- slab of Si(111) whose top-layer atoms are each capped with one H, etch step (*Si)3Si• + CHF3(g) → (*Si)3SiF + CHF2(g) (the dangling bond taking F from CHF3), A_cell = 1.15 nm²: transition-state theory on rev-vdW-DF2//r2SCAN+rVV10 (remark: r2SCAN+rVV10 missed its lab check on barriers; semilocal DFT tends to lower or remove radicals' barriers) log10 of the rate of crossing the barrier in s⁻¹ (from the gas at 1 Torr, per free site, 25 °C) -10.8, log10 of the rate of crossing the barrier in s⁻¹ (from the gas at 1 Torr, per free site, 250 °C) -4.8, log10 of the rate of crossing the barrier in s⁻¹ (from the gas at 1 Torr, per free site, 600 °C) -1.4, log10 of the rate constant of crossing the barrier in s⁻¹ (from the adsorbed state, 25 °C) -2.2
- α-cristobalite SiO2 cut along the (101) plane and hydroxylated to 4.9 Q³ Si–OH groups per nm², etch step (*O)2SiF2 + H2(g) → (*O)SiHF2 + *OH (H2 breaking the Si-O back bond; once the site has reacted with 1 HF), A_cell = 1.63 nm²: transition-state theory on RPBE//r2SCAN+rVV10 (remark: r2SCAN+rVV10 missed its lab check on barriers) log10 of the rate of crossing the barrier in s⁻¹ (from the gas at 1 Torr, per free site, 25 °C) -40.0, log10 of the rate of crossing the barrier in s⁻¹ (from the gas at 1 Torr, per free site, 250 °C) -21.5, log10 of the rate of crossing the barrier in s⁻¹ (from the gas at 1 Torr, per free site, 600 °C) -11.7
- Si(001)-(2×1):Cl, reaction SiH4(g) + Cl* → H* + SiH3Cl(g) (exchange with a surface group; the two bonds swap partners) at a surface Ge atom next to Si, in-plane supercell area 2.36 nm²: transition-state theory on ωB97M-V//r2SCAN+rVV10 (remark: not checked against measurements; other bonds change too) log10 of the rate of crossing the barrier in s⁻¹ (from the gas at 1 Torr, per free site, 400 °C) -6.6, log10 of the rate of crossing the barrier in s⁻¹ (from the gas at 1 Torr, per free site, 600 °C) -4.4, log10 of the rate of crossing the barrier in s⁻¹ (from the gas at 1 Torr, per free site, 800 °C) -2.9, log10 of the rate of crossing the barrier in s⁻¹ (from the gas at 1 Torr, per free site, 1000 °C) -1.9
- clean Ge(001)-2×1, strained by +1.5% in its plane, reaction Ge2H6(g) → GeH3* + GeH3* (dissociative adsorption; the two halves go to the two atoms of one dimer) at whichever two nearby dimer atoms give the lowest path (bare Ge and bare Ge), 2.64 nm² cell: transition-state theory on r2SCAN+rVV10 (remark: this method missed its lab check on barriers; a lower path may exist) log10 of the rate of crossing the barrier in s⁻¹ (from the gas at 1 Torr, per free site, 300 °C) 0.7, log10 of the rate of crossing the barrier in s⁻¹ (from the gas at 1 Torr, per free site, 400 °C) 0.9, log10 of the rate of crossing the barrier in s⁻¹ (from the gas at 1 Torr, per free site, 500 °C) 1.0, log10 of the rate constant of crossing the barrier in s⁻¹ (from the adsorbed state, 300 °C) 6.7, log10 of the rate constant of crossing the barrier in s⁻¹ (from the adsorbed state, 400 °C) 7.6, log10 of the rate constant of crossing the barrier in s⁻¹ (from the adsorbed state, 500 °C) 8.3